Formula; Space group; Functional; Remark; Ba2PbO4–Ba2SnO4 mixing energy (I4/mmm endmembers as reference) [meV atom⁻¹]
Ba4SnPbO8; Cmmm, orthorhombic; SevenNet-l3i5 (machine-learned potential); doubtful: the cell and its end members may not have kept one structure; 1.874